DFT results

We ran LDA on Si-Ce co-doped m-HfO2 (P21/c), 3.12 cat% Si and 3.12 cat% Ce (fully relaxed Hf30SiCeO64 supercell, one special quasi-random structure) (remark: not checked against measurements) and found that its mean optical permittivity is 5.02.
When vacancy-compensated Sr-doped Pca2₁ HfO2, Sr on 6.25% of cation sites and vacancies on 3.12% of O sites ((001)-oriented film at 0% epitaxial strain, biaxial, one Hf30Sr2O62 special quasirandom structure, uniform switching through the Pbcm phase, oxygen ions passing through the cation planes) is calculated with HSE06 on r²SCAN+rVV10 geometries (remark: not checked against measurements), the switching barrier is 167.0 meV per formula unit.
We ran r²SCAN on a Zn atom occupying a Ga lattice site adjacent to a N atom occupying an O lattice site in monoclinic gallia (charge +2, at a 4-fold site of Ga and a 3-fold site of O, C1 symmetry, atom: the defect's N, with 1 O and 1 Zn as neighbours) and found that its on-site force constant (stiffest axis, with all other atoms held) is 49.9 eV/Å², its on-site force constant (middle axis, with all other atoms held) is 7.55 eV/Å² and its on-site force constant (softest axis, with all other atoms held) is 3.27 eV/Å².
We ran LDA on rocksalt-structured GaN with 25% of its cation sites taken by Ca and 25% by Ge (fully relaxed Ga24Ca12Ge12N48 supercell, one special quasi-random structure) (remark: the same calculation in r2SCAN+rVV10 missed its lab check) and found that its energy relative to the wurtzite phase is 389.0 meV per formula unit.
When an ordered monolayer of the phosphonic acid C8H19O3P (R-PO(OH)2 → RPO3H* + ½ H2, R = octyl) on clean θ-TaN(0001) slab terminated in Ta (molecular coverage 3.36 nm⁻², 1 per periodic cell) is calculated with optB88-vdW on rev-vdW-DF2 geometries (remark: not checked against measurements; noisy by about 0.05 eV), the work function of the uncoated surface is 5.26 eV.
When Al on Zr's site next to interstitial H in HfZrO4 in Pc (polar orthorhombic phase, Hf and Zr in alternate (001) planes, charge +1, spin 1/2, about C1 symmetry) is calculated with PBEsol on HSE06 geometries (remark: a lower, rearranged state exists), the net spin on all the Al atoms is 0.00 electrons, the net spin on all the H atoms is 0.00 electrons, the net spin on all the Hf atoms is -0.01 electrons, the net spin on all the O atoms is 1.02 electrons and the net spin on all the Zr atoms is -0.01 electrons.
When acetylacetone (enol) adsorbed on 4H-SiC(000-1), with one H on each top C atom (molecular adsorbate, areal density 1.02 nm⁻²) is calculated with HSE06-D3//r²SCAN+rVV10 (remark: not checked against measurements), the adsorption energy (negative if bound) is -0.59 eV.
We ran RPBE//r²SCAN+rVV10 on the etch step (*Ge)SiH2F + HF(g) + H2O(g) → *GeH + H2O(g) + SiH2F2(g) (HF breaking the last Si-Ge back bond, with H2O as the proton's relay) on Ge(111), with one H on each top Ge atom (1.25 nm² cell) (remark: r2SCAN+rVV10 missed its lab check on barriers) and found that its activation barrier (from the adsorbed state) is 0.84 eV, its transition-state energy (relative to the separated reactants) is 0.64 eV and its reverse barrier (from the adsorbed products) is 1.67 eV.
When an O monovacancy adjacent to an Y atom occupying a La lattice site in hexagonal lanthanum(III) oxide in P-3m1, no. 164 (most stable configuration of each charge state) is calculated with DD-r²SCAN (remark: not checked against measurements), the relaxation volume (charge +1, Fermi level at the valence band top) is -2.2 Å³ and the relaxation volume (charge +1, Fermi level at the conduction band bottom) is -1.7 Å³.
When the ligand transfer F* + SiHCl(CH3)2 → Cl* + SiHF(CH3)2, which hands Cl to a top Y atom (originally bonded to 3 O and 3 F) on fluorinated (111) facet of bixbyite Y2O3 carrying 3.1 F per square nanometre (surface area of 1.94 nm² per cell) is calculated with RPBE//r²SCAN+rVV10 (remark: r2SCAN+rVV10 missed its lab check on barriers; the reagent may bind far more strongly at the surface's O), the activation barrier (from the adsorbed state) is 1.21 eV and the overall barrier (largest rise from any state to a later one, desorption included) is 1.38 eV.
When [NbO(H2PO4)2(OH)(H2O)2](aq) (distorted octahedral, singlet, ligand bound by 2 phosphoryl O, protonated at phosphoryl O ×4; ligand, in any protonation state: phosphate) is calculated with ωB97M-V/SMD//B3LYP-D4 with no outer waters, the HOMO energy is -10.966 eV, the LUMO energy (may be a diffuse state) is 0.166 eV, the continuum solvation energy is -209.0 kJ/mol and the dipole moment is 17.76 D.
We ran r²SCAN+rVV10 on the reaction Si-O + HF → Si-F + H-O of one molecule with one Si-O bond in a-La2Si2O7 (Si–O scission at a site chosen as representative, 1.61 Å bond, target Si bound to 4 O, leaving-group O shared by 1 Si and 3 La at 94°, 96° and 145° to the cleaved bond) (remark: barely checked against measurements; a learned potential made the glass; other bonds change too; probably about 0.2 eV too low, to judge by coupled cluster on molecules; the search is unsure in glasses with a metal; the attacked bond doesn't fully break) and found that its transition-state energy (relative to the free gas and the empty glass) is 0.57 eV.